DFT results

| Crystal | Space group | System | Functional | avg. 1NN radial relaxation around the defect (+ outward, − inward) [Å] | Maximum atomic displacement in the host lattice [Å] |
|---|---|---|---|---|---|
| CoAlSi | P2_1/m | neutral Si-on-Co antisite (Si_Co), supercell size: 36 atoms | r2SCAN | 0.080 | 0.251 |